With hybrid DFT (HSE06), we obtain for a Ta–Sc defect pair (TaHf–ScHf) in HfO$_2$ (space group Pca2$_1$) (charge -1, spin 1/2, about C1 symmetry, nucleus: Hf with 7 O at 2.04 to 2.25 Å, 3.51 Å from the atom with the most spin) (remark: hardly checked against measurements for such a metal; the electron may be partly the host's own; the isotropic part lacks core polarization) a principal ¹⁷⁷Hf hyperfine value (smallest in size) of 8.68 MHz, a principal ¹⁷⁷Hf hyperfine value (middle in size) of 9.34 MHz and a principal ¹⁷⁷Hf hyperfine value (largest in size) of 9.75 MHz.